Computed values

formula	space group	theory	result
As₂Te₂S	No. 166	HSE06	calculated minimum direct energy gap 0.96 eV; calculated Eg (with SOC) 0.71 eV
Ba3(CN2)2Te	Pnnm	HSE06	calculated minimum direct energy gap 3.14 eV; calculated Eg (with SOC) 3.05 eV; volumetric mass density 4.22 g/cm3; decomposition energy ΔEd (compound minus competing phases) 47 meV atom⁻¹